According to MPB, on r2SCAN with the gap of HSE06, strontium gallium tantalate (I4/m, #87) has a smallest distance between the centers of two waveguides for 633 nm light of 1124 nm.
According to MPB, on r2SCAN with the gap of HSE06, BaZrTeO6 (P-31c, #163) has a smallest distance between the centers of two waveguides for 633 nm light of 1391 nm.
At the MPB, on r2SCAN+rVV10 with the gap of HSE06 level, Cd4BeTe5 (I-4, #82) shows a smallest distance between the centers of two waveguides for 633 nm light of 544 nm.
According to MPB, on r2SCAN with the gap of HSE06, double perovskite barium lutetium tantalate has a smallest distance between the centers of two waveguides for 633 nm light of 1082 nm.
According to MPB, on r2SCAN with the gap of HSE06, behierite (tantalum orthoborate) has a smallest distance between the centers of two waveguides for 633 nm light of 976 nm.
According to MPB, on r2SCAN with the gap of HSE06, Pb4Hf3TiO12 (Pm) has a smallest distance between the centers of two waveguides for 633 nm light of 792 nm.
At the MPB, on r2SCAN with the gap of HSE06 level, alumotantite (aluminium tantalate) shows a smallest distance between the centers of two waveguides for 633 nm light of 996 nm.
According to MPB, on r2SCAN with the gap of HSE06, Sr2LaTa3O11 (Immm, #71) has a smallest distance between the centers of two waveguides for 633 nm light of 1090 nm.
At the MPB, on r2SCAN+rVV10 with the gap of HSE06 level, antifluorite disodium sulfide shows a smallest distance between the centers of two waveguides for 633 nm light of 1372 nm.